Computed values

Compound, System, Theory, Remark, Result
OH-terminated α-cristobalite SiO2(101) bearing 4.9 single Si–OH groups per square nanometer, "O atom (in C6H19GaHfN3O2; bonded to Ga and Hf) of the adsorbed product of the step Ga-O-H* + Hf(NMe2)4 → Ga-O-Hf(NMe2)3* + HNMe2 (earlier: GaMe3 binds at O-H and loses Me as CH4, then H2O replaces the grafted group's Me with OH, releasing CH4 (twice)), surface coverage 0.61 nm⁻²", r²SCAN+rVV10, the product may have lower forms, bond distance R(O–Ga) 1.77 Å; bond distance R(O–Hf) 1.92 Å; z − z(top heavy atom of the adsorbate-free surface) 2.1 Å
bare amorphous InGaZnO4, "surface O atom (bonded to Ga, and to C of the adsorbate; 0.4 Å above the adsorbate-free surface's top heavy atom) beside intact adsorbed W(CO)6, coverage 0.86 per nm²", r²SCAN+rVV10, "one small patch, and a learned potential made the glass; a bond of the surface opens", bond distance R(O–Ga) 1.88 Å; surface–adsorbate O–C bond length 1.31 Å
"GaN(0001) with three OH and one H2O per four outermost Ga atoms, one on each", "surface O atom (bonded to Ga, and to Si of the adsorbate; 0.1 Å above the adsorbate-free surface's top heavy atom) beside the adsorbed product of the step O-H* + SiMe3(NMe2) → O-SiMe3* + HNMe2, surface coverage 0.95 nm⁻²", r²SCAN+rVV10, "the slab has an unscreened polarization field; the surface is metastable, as it has a lower form; the product may have lower forms", bond distance R(O–Ga) 1.81 Å; surface–adsorbate O–Si bond length 1.64 Å